Compound  Symmetry  Case  Method  Lowest optical phonon at the zone centre (negative if imaginary) [cm⁻¹]
BaSrZr2O6 (barium strontium zirconium oxide)  R3m  -  DFT-PBE  -125.8
InCu3O2 (indium copper oxide)  R-3m  pressure: 5 GPa  DFT-PBEsol  68.61
wurtzite ZnSe  P63mc  -2.4% biaxial strain in the (10-10) plane  Stillinger-Weber (force field)  78.23
ordered Mg0.5Hg0.5Se  P3m1  -  DFT-PBE  34.39
half-Heusler NbFeSb  -  [001]–[110] shear strain: +2.25%  DFT-PBEsol  210.0
Mn5Co3N2  Pmm2  -  PET-OMat-S (machine-learned potential)  103.5
w-BN  P63mc  +2.25% shear strain between [1-100] and [11-20]  DFT-PBEsol  466.6
ordered In0.5Ga0.5Se  P-6m2  -  PBE+D3(BJ)  23.97